Computed values

scalar-relativistic r2SCAN predicts that an isolated neutral O–Re atom pair (state: lowest found, ratio: interaction energy / unscreened nuclear repulsion energy) (remark: not checked against measurements; lacks spin-orbit coupling, which matters here) has a Coulomb screening function at an internuclear distance of 0.8 Å of 0.0134, a Coulomb screening function at an internuclear distance of 0.9 Å of 0.00841, a Coulomb screening function at an internuclear distance of 1 Å of 0.00512, a Coulomb screening function at an internuclear distance of 1.1 Å of 0.00283, a Coulomb screening function at an internuclear distance of 1.2 Å of 0.00127 and a Coulomb screening function at an internuclear distance of 1.3 Å of 0.000221.
scalar-relativistic r2SCAN gives an isolated pair of neutral Cs and Lu atoms (lowest electronic state found, the interaction energy over the bare nuclei's repulsion) (remark: not checked against measurements) a Coulomb screening function at an internuclear distance of 0.4 Å of 0.0596, a Coulomb screening function at an internuclear distance of 0.45 Å of 0.0461, a Coulomb screening function at an internuclear distance of 0.5 Å of 0.0364, a Coulomb screening function at an internuclear distance of 0.6 Å of 0.0238, a Coulomb screening function at an internuclear distance of 0.7 Å of 0.0158 and a Coulomb screening function at an internuclear distance of 0.8 Å of 0.0107.